Simulation summary

crystal; theory; interfacial energy [J m⁻²]
MoAl5 on InAlAs2(001); DFT-r2SCAN; 1.07
ScGa2 contact on 6H-SiC(000-1); DFT-r2SCAN; 1.53